* reaction Ru(C2H5)Cp(CO)2* → Ru(cyclo[CCHCHCHCH])(C2H5)(CO)2* + H* on Ru(0001) precovered with 10.1 O per nm², 1.59 nm² of surface per periodic cell: harmonic transition-state theory on RPBE//rev-vdW-DF2 (remark: may be too fast, as any rise to the separated fragments isn't counted; the reactant is unbound in this method, so this means little) log10 of the forward rate constant in s⁻¹ (200 °C) 13.0, log10 of the forward rate constant in s⁻¹ (300 °C) 13.1, log10 of the forward rate constant in s⁻¹ (400 °C) 13.1